Computed values

amorphous InGaZnO4 quenched at 270 K/ps, O atom (neighbours Ga at 1.89 Å (which has 4 O), In at 2.22 Å (5 O), In at 2.22 Å (6 O), In at 2.27 Å (5 O); 2.71 Å from the defect) at an O vacancy (charge +1; the missing O was bonded to 2 In and 2 Zn; nearest metals Zn at 1.8 Å, In at 2.0 Å, Zn at 2.1 Å, In at 2.4 Å and Ga at 3.4 Å)
functional: HSE06 on r2SCAN geometries
remark: a learned potential made the glass; it may ionize in a larger cell; this form is never the stable one in HSE06
N_s↑ − N_s↓ in the atom's PAW sphere: 0.008 electrons
p-electron spin moment of the atom within its PAW sphere: 0.037 electrons